Calculated properties

Formula & Symmetry & Method & Compression modulus [GPa] \\
\hline
triclinic IrSi3P3 & P1 & r2SCAN+rVV10 & 149 \\
Al31Ge16AsTe16 & P2 & r²SCAN & 55 \\
CaTi3O & Cmcm & r²SCAN & 70 \\
GdZrNi2As2 & P-3m1 & r²SCAN & 136 \\
Zr5Ge2Sb2 & Cmcm & r²SCAN & 124 \\
hexagonal Hf3TlC2 & P6_3/mmc & r2SCAN+rVV10 & 165 \\
trigonal Ti3O & P-31c & r²SCAN & 166 \\
tetragonal DyHg2Sn & P4/mmm & r²SCAN & 67 \\
cubic LuRh3C & Pm-3m & r²SCAN & 224 \\
rhombohedral Lu3AlO6 & R-3 & r²SCAN & 177 \\
Zn2InPN4 & Pmn21 & r2SCAN+rVV10 & 185 \\
orthorhombic Ca2Rh2Zn & Immm & r²SCAN & 82 \\
Ta11In4 & P2/m & r²SCAN & 180 \\
cubic MoOsBe4 & F-43m & r²SCAN & 232 \\
ZnWB4C16N16 & P-3m1 & r2SCAN+rVV10 & 22 \\
hexagonal Sc3Zr2Sb3 & P6_3/mcm & r2SCAN+rVV10 & 96 \\
hexagonal Mg2PtAl & P6_3/mmc & r2SCAN+rVV10 & 99 \\
Hf3NbFe8 & P3m1 & r²SCAN & 151 \\
rhombohedral Na2Sn(SeO4)2 & R-3m & r²SCAN & 52 \\
CeFeB4 & Pbam & r²SCAN & 191 \\
rhombohedral GaSn2Bi & R3m & r2SCAN+rVV10 & 45 \\
orthorhombic LiCu2Zn2 & Cmcm & r²SCAN & 98 \\
tetragonal BaLaO & P4/nmm & GGA-PBEsol & 20 \\
monoclinic Ca3La4O9 & Cc & r²SCAN & 110 \\